Simulation summary

[PBEsol] CaPtP (space group P-6m2), (11-20) surface, 16.1 Å film: density of states within about 0.2 eV of the Fermi energy = 0.525 states/eV per atom
[HISS] FePt₂, slab cut parallel to the (101̄0) plane, approx. thickness 13 Å, Mn instead of the outermost Fe: density of states within about 0.2 eV of the Fermi energy = 0.364 states/eV per atom, spin polarization P close to the Fermi level = -40.17 %, largest local spin magnetic moment μ_spin = 4.451 Bohr magnetons
[r²SCAN+D3(BJ)] Y₅PdCu₄ (space group P4/mmm, #123): density of states within about 0.2 eV of the Fermi energy = 0.580 states/eV per atom
[HSE06] Ta4Pt (space group I4/m): density of states within about 0.2 eV of the Fermi energy = 0.559 states/eV per atom
[rev-vdW-DF2] Zr₄Ag (space group I4/mmm, #139): density of states within about 0.2 eV of the Fermi energy = 0.841 states/eV per atom
[r²SCAN+D4+SOC] MgLaCuZn (space group F-43m): density of states within about 0.2 eV of the Fermi energy = 0.466 states/eV per atom, mean carrier speed at the Fermi energy = 4.453 10⁵ m/s
[HSEsol] NiWP₂ (space group P6₃/mmc, #194): density of states within about 0.2 eV of the Fermi energy = 0.188 states/eV per atom
[vdW-DF2] CaNi₂Ga (space group P6₃/mmc, #194): density of states within about 0.2 eV of the Fermi energy = 0.599 states/eV per atom